crystal  case  method  remark  Cu 2p3/2 binding energy (referenced to the Fermi level, calibrated to one measured line) [eV]  Cu 2p3/2 BE shift from the substrate signal [eV]
bare Cu(111) slab  surface Cu atom (bonded to 9 Cu, and to B and Br of the adsorbate; 0.1 Å above the adsorbate-free surface's top heavy atom; one of 3 alike) beside intact adsorbed BBr3, adsorbed at a surface density of 1.14 × 10¹⁴ per cm²  RPBE ΔSCF on r2SCAN+rVV10 geometries  its lab check passed, but had no case like this; at best metastable, as a reacted form is lower  932.89  0.08